Simulation summary

With r2SCAN, we obtain for Ba4CaZr5O15 (P4/m) an electrons per atom (filled shells, Ba 5p) of 5.9, a band centre from the valence band top (filled shells, Ba 5p) of -10.69 eV, an electrons per atom (filled shells, Zr 4d) of 1.8, a band centre from the valence band top (filled shells, Zr 4d) of -2.80 eV, an electrons per atom (filled shells, O 2p) of 5.1 and a band centre from the valence band top (filled shells, O 2p) of -1.71 eV.
With r²SCAN+rVV10, we obtain for C14H12B2O4 (P21/c) an electrons per atom (filled shells, O 2p) of 4.9 and a band centre from the valence band top (filled shells, O 2p) of -5.05 eV.
With r²SCAN+rVV10, we obtain for C40H16Br2N8O2 (C2) an electrons per atom (filled shells, C 2p) of 2.6, a band centre from the valence band top (filled shells, C 2p) of -5.65 eV, an electrons per atom (filled shells, H 1s) of 0.6, a band centre from the valence band top (filled shells, H 1s) of -6.74 eV, an electrons per atom (filled shells, O 2p) of 4.7 and a band centre from the valence band top (filled shells, O 2p) of -5.13 eV.
Calculations on Sc8CAs3Se4 (R-3m) with r2SCAN yield an electrons per atom (filled shells, Sc 3d) of 1.8, a band centre from the Fermi level (filled shells, Sc 3d) of -3.24 eV, an electrons per atom (filled shells, C 2p) of 3.6, a band centre from the Fermi level (filled shells, C 2p) of -2.63 eV, an electrons per atom (filled shells, As 4s) of 1.6 and a band centre from the Fermi level (filled shells, As 4s) of -11.58 eV.